{"compound": "CdBeS2", "space_group": "Pna21", "system": "evaluated at temperature T = 300 K", "method": "DFT (r2SCAN)", "phonon thermal conductivity (κph) [W/mK]": 7.7, "isotope-pure lattice thermal conductivity (LTC) [W/mK]": 7.9, "lattice thermal conductivity of a polycrystal with 100 nm grains [W/mK]": 2.9, "thermal diffusivity α (lattice only) [mm²/s]": 4.2, "volumetric specific heat at constant volume [MJ/(m³ K)]": 1.82, "anharmonic linewidth/frequency (heat-capacity-weighted, %)": 1.2}